DFT results

| compound | space group | case | theory | remark | result |
|---|---|---|---|---|---|
| tetragonal Hf8Ni30Sn2C | P4/mmm | no spin | r2SCAN | - | D_calc 11.11 g/cm3; crystal binding energy relative to isolated atoms 5.33 eV per atom; DOS(E_F) 0.24 per eV per atom |
| tetragonal CaY2Al6 | I41/amd | - | r2SCAN | - | shear modulus 59 GPa; Young's modulus E 141 GPa |
| hexagonal thallium(I) orthovanadate | P63 | - | r2SCAN | - | calculated minimum direct band gap 3.20 eV |
| FeNi15Zn4 | P-1 | - | r2SCAN | the magnetic order is undecided | magnetization M 0.62 μB/atom |